Simulation summary

We ran r²SCAN+rVV10 on C$_{22}$H$_{44}$N$_2$O$_4$ (P$\bar{1}$) and found that its single-crystal elastic constant C44 is 23.1 GPa, its single-crystal elastic constant C55 is 5.0 GPa, its single-crystal elastic constant C66 is 5.6 GPa, its single-crystal elastic constant C14 is -3.9 GPa, its single-crystal elastic constant C15 is 1.3 GPa and its single-crystal elastic constant C16 is -2.6 GPa.